DFT results

[r²SCAN] Rh2ScSi2 in I4/mmm, #139: formation energy = -1.09 eV atom⁻¹
[r²SCAN] FeGe2Mn3 in Ibam, #72: formation energy = -0.16 eV atom⁻¹
[r2SCANh] Ga2MgN4Pb in I-42m, #121: formation energy = -0.29 eV atom⁻¹
[r2SCAN+rVV10] RhSbTh in F-43m, #216: formation energy = -1.16 eV atom⁻¹